First-principles data

| crystal | theory | remark | E_seg relative to the most stable bulk Cu site (negative = bound) [eV] |
|---|---|---|---|
| Zn grain-boundary diffusion in fcc Cu along the Σ5 (210)[001] symmetric tilt boundary | PBEsol | the same calculation in r2SCAN missed its lab check | -0.17 |